Simulation summary

Co6 Ir1 Ni1 (P$\bar{6}$m2), neutral Co vacancy (site 1 of 2), 24-atom simulation cell; r2SCAN; density of states N(E) averaged over approximately E$_F$ ± 0.4 eV 0.825 states/eV per atom; spin polarization near the Fermi level -59.60 %; net spin magnetisation per cell 35.88 μB; maximum local spin moment 2.022 μB